Calculated properties

Compound, Space group, Case, Functional, Remark, Result
Zr4InN3, No. 194, "C-on-N substitution (site 2 of 2), sublattice concentration 1/18", TM, doubtful: it includes the strain energy of another functional's geometry, substitution energy 1.4 eV
BaIrGa2 (11-20), No. 166, film 8.6 angstroms in thickness, HSE12, -, work function 3.2 eV
Sc6PAs5 (0 1 0), No. 12, film 5.7 angstroms in thickness, DFT-LDA, -, density of states N(E) averaged over approximately EF ± 0.2 eV 0.514 states/eV per atom
KTlO2, No. 166, "Cd-on-Tl substitution, sublattice concentration 1/13", PBE0, -, computed maximum bandgap in the neighbourhood of the Fermi energy 1.486 eV; computed ε(lowest unoccupied) − ε(highest occupied) 1.246 eV; total spin magnetic moment of the cell 1 Bohr magnetons; largest on-site spin moment 0.139 Bohr magnetons
Rh4Sn3Sb, Pm, "neutral B interstitial, 32-atom cell", r2SCAN meta-GGA, -, density of states N(E) averaged over approximately EF ± 0.4 eV 0.318 states/eV per atom
LaRhSi2, No. 11, -, DFT (PBEsol), -, bulk modulus 126 GPa
InGa3Al2As6, No. 1, "neutral Li in an interstitial position, 36-atom supercell, referenced to the pure elements", SG4, doubtful: it includes the strain energy of another functional's geometry, defect formation enthalpy ΔHf 0.1 eV
Si3C2Sn, P3m1, "O substituting for C (site 2 of 4), 1 in 12", DFT (PBEsol), -, substitution energy -3.1 eV
Y5CS5 (1 0 0), No. 12, film 11.5 angstroms in thickness, r2SCAN+SOC, -, density of states N(E) averaged over approximately EF ± 0.2 eV 0.214 states/eV per atom
V2HfMoO8, No. 35, -, DFT (PBEsol), -, formation enthalpy -2.5 eV/atom
Rh3Cu, No. 12, "neutral O in an interstitial position, in the copper-rich limit, using a cell of 32 atoms", DFT (PBEsol), -, defect formation enthalpy ΔHf 0.9 eV
Hg2OCl, No. 2, -, HSE06 hybrid DFT, -, computed maximum bandgap in the neighbourhood of the Fermi energy 2.745 eV; computed ε(lowest unoccupied) − ε(highest occupied) 2.745 eV
La3Zn2Sn2, Immm, "(100) surface, 8.9 Å film", r2SCAN+SOC, -, computed band gap 0.0 eV
Hf5ZrC3N3, P3m1, "neutral Hf vacancy (site 5 of 5), 36-atom cell, from the pure elements", r2SCAN+SOC, doubtful: it includes the strain energy of another functional's geometry, defect formation enthalpy ΔHf 2.8 eV
CaMgP, No. 139, "neutral P monovacancy, supercell size: 30 atoms", HSE06 hybrid DFT, -, computed ε(lowest unoccupied) − ε(highest occupied) 0.000 eV
Fr9Bi2Sb, No. 71, -, HSE06 hybrid DFT, -, mean nearest-neighbour (NN) distance of antimony for a coordination number of 8 4.086 Å